Formula, System, Theory, Remark, Result
non-crystalline In–Ga–Zn oxide with [In]:[Ga]:[Zn] = 2:1:1, "O atom (bonded to 2 In and 1 Ga; 2.63 Å from the defect) at an O vacancy holding one H (charge +1; as H on metal; the missing O was bonded to 3 In and 1 Zn; nearest metals In at 1.9 Å, In at 2.2 Å, In at 2.3 Å, Ga at 3.5 Å and Zn at 3.5 Å)", HSE06 on r2SCAN geometries, such values missed their lab check; a learned potential made the glass; includes a lasting rearrangement of the glass, quadrupole coupling C_Q of ¹⁷O 5.35 MHz
a-InGaZnO4 at a low density of 4.75 g/cm³, "O atom (bonded to 1 In, 1 Ga and 1 Zn; 3.90 Å from the defect) at an O vacancy holding one H (charge +1; as H on metal; the missing O was bonded to 1 In and 2 Ga; nearest metals In at 2.0 Å, Ga at 2.7 Å, Ga at 2.9 Å, Zn at 3.2 Å and Zn at 3.3 Å)", r2SCAN meta-GGA, such values missed their lab check; a learned potential made the glass; includes a lasting rearrangement of the glass, quadrupole coupling C_Q of ¹⁷O 4.57 MHz; field-gradient asymmetry η 0.66
non-crystalline In–Ga–Zn oxide with [In]:[Ga]:[Zn] = 2:2:1, "O atom (bonded to 2 In, 1 Ga and 1 Zn; 3.28 Å from the defect) at interstitial H (charge -1; as a hydroxyl; nearest metals Ga at 2.3 Å, In at 2.5 Å, In at 2.7 Å, In at 2.9 Å and Zn at 3.2 Å)", LAK on r2SCAN geometries, "such values missed their lab check; a learned potential made the glass; metals trap two of the electrons, and in HSE06 such forms are almost never as stable as charge +1", quadrupole coupling C_Q of ¹⁷O 3.34 MHz
amorphous In-Ga-Zn oxide (In:Ga:Zn = 5:1:3), "O atom (bonded to 3 In and 1 Zn at 1.99 to 2.25 Å), defect-free, quenched sample 4", LAK on r2SCAN geometries, such values missed their lab check; a learned potential made the glass, quadrupole coupling C_Q of ¹⁷O -1.66 MHz